Computed values

Crystal & System & Method & Remark & Result \\
\hline
c-elemental silicon & B_Si-O_i associate, charge -1, C1 but nearly Cs symmetry, local vibrational mode: the highest of 5, an asymmetric Si-O-Si stretch & PBEsol at r2SCAN's lattice & - & harmonic wavenumber (64-site cell, one k-point) 1073 cm-1 \\
α-cristobalite SiO2(101) surface with 4.9 NH2/nm² & band of the rock of NH2 bonded to Si (mixed with the motion of the slab's own bonds; Si-N stretch of NH2 bonded to Si; 9 modes per cell), A_cell = 1.6 nm² & PBEsol & such values missed their lab check in r2SCAN+rVV10; one of several forms of this termination & harmonic wavenumber (intensity-weighted mean) 908 cm-1 \\